Formula  Space group  Method  Result
IrPt2Zn6  #12  DFT-r2SCAN  reflectance at a wavelength of 450 nm 52 %; reflectance at a wavelength of 550 nm 58 %; reflectance at a wavelength of 633 nm 60 %; reflectance at a wavelength of 650 nm 61 %
Mg2Pd3Ga2  #12  DFT-r2SCAN  cell volume per atom 15.7 Å3/atom
C6H22Cl4N2Sn  #2  r2SCAN+rVV10  ΔE(VB1–VB2) 0.25 eV
Y2ScAl6  #191  DFT-r2SCAN  bulk modulus B0 81 GPa
monoclinic zinc orthoborate  -  DFT-r2SCAN  ΔE(VB1–VB2) 0.05 eV
MgZrIr2  P4/mmm  DFT-r2SCAN  reflectance at a wavelength of 450 nm 48 %; reflectance at a wavelength of 550 nm 58 %; reflectance at a wavelength of 633 nm 58 %; reflectance at a wavelength of 650 nm 59 %
Mg2FeGe2  #12  DFT-r2SCAN  shortest Fe–Ge bond length 2.36 Å; shortest Mg–Ge bond length 2.76 Å
Ba4Bi2O  I4/mmm  HSE06 + spin-orbit coupling  average electron effective mass 0.20 m_e
Sc2OsGa  #123  DFT-r2SCAN  magnitude of CQ(Ga) 1.79 MHz; maximum gallium nuclear quadrupole resonance (NQR) frequency 0.895 MHz
Bi24V2O41  #16  r2SCAN + spin-orbit coupling  spin splitting of the valence band 0.00 meV; conduction-electron spin splitting 100 meV; SOC-induced spin-splitting parameter α (conduction band) 0.58 eV Å
C6H2ClLi2N9  P1  r2SCAN+rVV10  effective mass of holes in a direction inclined at 21° to [11−1] 3.0 m_e; effective mass of holes in a direction inclined at 6° to [1−11] 6.7 m_e; effective mass of holes in a direction inclined at 4° to [011] 27 m_e
La4RhSn  #15  DFT-r2SCAN  imaginary part of the interband dielectric function at 0.5 eV 58; imaginary part of the interband dielectric function at 0.75 eV 47; imaginary part of the interband dielectric function at 1 eV 37; imaginary part of the interband dielectric function at 1.25 eV 27; imaginary part of the interband dielectric function at 1.5 eV 23; imaginary part of the interband dielectric function at 2 eV 21
AgGeO(AsO4)  #15  DFT-r2SCAN  K/μ 2.96; speed of sound (longitudinal) 5.65 km/s; shear sound velocity 2.73 km/s; vm 3.06 km/s; Debye temperature 404 K; minimal lattice thermal conductivity (k_min) 1.2 W/m-K
WNi15Al4  P4/mmm  DFT-r2SCAN  bare plasma frequency ωpl 2.34 eV; RMS Fermi velocity 2.35 ×10⁵ m/s; resistivity–mean free path product (ρλ) 25.3 ×10⁻¹⁶ Ω m²; lowest plasma frequency ωp 1.35 eV; Drude plasma energy (maximum over directions) 2.71 eV; resistivity × MFP along the best axis 19.2 ×10⁻¹⁶ Ω m²
VO2 (vanadium dioxide)  #12  r2SCAN+U  V 3d orbital occupancy per atom 2.9; occupied V 3d band centre relative to the VBM -3.90 eV; O 2p orbital occupancy per atom 4.9; occupied O 2p band centre relative to the VBM -4.34 eV
Ag7Au3Sn  #156  DFT-r2SCAN  bare plasma frequency ωpl 5.28 eV; RMS Fermi velocity 8.64 ×10⁵ m/s; resistivity–mean free path product (ρλ) 16.3 ×10⁻¹⁶ Ω m²; lowest plasma frequency ωp 4.92 eV; Drude plasma energy (maximum over directions) 5.94 eV; resistivity × MFP along the best axis 13.1 ×10⁻¹⁶ Ω m²